r2SCAN+rVV10 predicts that RaLaCuTe₃ [Cmcm] has a main component Vzz of the EFG tensor at Cu of -1.04 ×10²¹ V/m², a Cu quadrupolar asymmetry parameter ηQ of 0.06, a magnitude of CQ(Cu) of 5.54 MHz and a highest nuclear quadrupole resonance frequency of copper of 2.77 MHz.